First-principles data

| formula | case | method | shortest adsorbate-surface Ru-Ru bond length [Å] | longest C-C bond length in the adsorbate [Å] | longest Ru-C bond length in the adsorbate [Å] |
|---|---|---|---|---|---|
| Ru(PhEt) adsorbed on Ru(0001) | PhEt: ethylbenzene | rev-vdW-DF2 | 2.49 | 1.52 | 2.32 |